Simulation summary

Experimentally, the (111) surface of Si (Fd-3m) has an electron affinity of 4.05 eV ((111) face).
Q: What does r2SCAN give for the (111) facet of diamond cubic silicon (outermost layer Si, subsurface Si, from the bulk band edges)?
A: The electron affinity is 4.30 eV.